First-principles data

When Ca₂(O₂)Cl₂ in C2/m is calculated with DFT (r2SCAN), the B0 is 21 GPa.
We ran DFT (r2SCAN) on CaPt₃Al₂ in P6/mmm and found that its B0 is 147 GPa.
When ThMoC2 in Pnma is calculated with DFT (r2SCAN), the net magnetic moment μ is 0.0 Bohr magnetons per atom.
We ran PBEsol+DMFT at 600 K with a fixed double counting, paramagnetic on Mn2TiGa in P4/mmm and found that its DMFT gap in the paramagnetic phase is 0.0 eV, its m*/m_DFT from DMFT is 3.66, its DMFT Sommerfeld coefficient per mole of formula units is 82.2 mJ/(mol K²), its largest unscreened (instantaneous) local moment along one axis within DMFT is 2.54 Bohr magnetons and its DMFT long-time local moment along one axis in the paramagnetic state, maximum over sites is 1.73 Bohr magnetons.